SrCaCu (P63mc) / DFT (PBE) / ρ_calc: 2.99 g/cm^3 / energy above the lowest-energy combination of other phases: 175 meV atom⁻¹ / E_coh: 2.28 eV atom⁻¹ / D(E_F): 1.00 per eV per atom
CoMnS2 (cobalt manganese sulfide) (P-4m2) / DFT (r2SCAN) / magnetization M: 0.5 Bohr magnetons per atom